First-principles data

## free-standing ZrO2 slab (parent phase: monoclinic P21/c, orientation: (-111), cation layers: 6), bare, doped with 1 N for O and 1 F for O per 44 Å² cell, dopants in the second cation layer
PBEsol on r²SCAN+rVV10 geometries results
remark: not checked against measurements
solution energy of N taking up HF and NH3 and giving off H2O: 1.433 eV per N
E_vac offset change vs. undoped film (dopant-side face − far face): 0.07 eV